Formula, Space group, Case, Functional, Remark, Result
the gas-phase ion-pair formation e⁻ + SOF3 → SOF2⁺ + F⁻ + e⁻, -, -, CCSD(T)//ωB97X-D3(BJ), not checked against measurements, 0 K thermochemical limit for the reaction 9.70 eV
gamma-InSe, R3m, H interstitial, HSE06 hybrid DFT, a lower state may be missing, transition level (+/-) above E_v 0.82 eV; transition level (+/-) below E_c 0.34 eV